{"formula": "Ba2CdSb2", "sg": "Cmc21", "xc": "r²SCAN+SOC", "conduction-band effective mass [m_e]": 0.20}
{"formula": "Mg2CeSi2", "sg": "#123", "xc": "PBEsol+U+SOC", "N(E) within ~0.4 eV of EF [states/eV per atom]": 1.634, "max. atomic spin moment ms [μB]": 0.402, "maximum on-site orbital magnetic moment (absolute value) [μB]": 0.411}
{"formula": "LaCo2Pt3", "sg": "Cmmm", "xc": "SevenNet-0 (machine-learned potential)", "bulk elastic modulus [GPa]": 150}
{"formula": "PdIn", "sg": "#12", "xc": "r2SCAN meta-GGA", "length of lattice vector a [Å]": 13.15, "b-axis lattice constant [Å]": 4.433, "c lattice constant [Å]": 7.585}
{"formula": "orthorhombic BaGe2", "case": "Sr_Ba defect (9-fold site), 1 in every 16 substituted", "xc": "HSE06 hybrid DFT", "computed max. energy gap near EF [eV]": 1.096, "computed energy gap between occupied and unoccupied states [eV]": 1.096, "observed": "undoped BaGe2 (orthorhombic, Pnma): band gap 1.0 eV"}
{"formula": "AuCu2Sn4", "case": "film, in (0001) orientation,, about 9 Å thick, orientation given in the ordered crystal's axes, with indium in place of the outermost tin", "xc": "r2SCAN meta-GGA", "N(E) within ~0.2 eV of EF [states/eV per atom]": 0.477}
{"formula": "BaCa4TeSe4", "sg": "#12", "xc": "HSE06 hybrid DFT", "average nearest-neighbor distance around Te (CN = 6) [Å]": 3.147, "average nearest-neighbor distance around Se (CN = 6) [Å]": 3.077}
{"formula": "Ti2WSi2", "sg": "#127", "xc": "PET-MAD-S 1.6 (machine-learned potential)", "bulk elastic modulus [GPa]": 172}